Computed values

crystal & symmetry & theory & heat of formation [eV per atom] \\
\hline
La6Rh3Au & Amm2 & r²SCAN & -0.65 \\
W$_2$FeB$_2$ & P4/mbm, tetragonal & r²SCAN & -0.38 \\
Ge$_3$As$_2$Te$_6$ & R$\bar{3}$m, rhombohedral & r²SCAN+D4 & 0.00 \\
Hg$_7$Tl$_2$ & P$\bar{3}$1m, trigonal & r²SCAN+rVV10 & -0.03 \\
Sc$_2$InS$_4$ & C2/m, monoclinic & r²SCAN & -1.71 \\
Pr$_2$BeSb$_4$ & P$\bar{4}$m2, tetragonal & r²SCAN+rVV10 & -0.84 \\
Y4CI5 & C2/m & r²SCAN+rVV10 & -1.32 \\
RuAl4 & P-421c & r²SCAN & -0.37 \\
Sc$_3$Zr$_2$N$_4$ & R$\bar{3}$m, rhombohedral & r²SCAN & -1.87 \\
Ca$_2$Ga$_2$Se$_5$ & P$\bar{3}$m1, trigonal & r²SCAN+rVV10 & -1.35 \\
MgIn$_2$ & I4/mmm, tetragonal & r²SCAN & -0.07 \\
La5V3O7S6 & Pmmn & r²SCAN & -2.80 \\